Computed values

| Formula | Symmetry | Method | Calculated smallest direct gap [eV] |
|---|---|---|---|
| Cu3TaTe4 (copper tantalum telluride) | P-43m | hybrid DFT (HSE06) | 2.314 |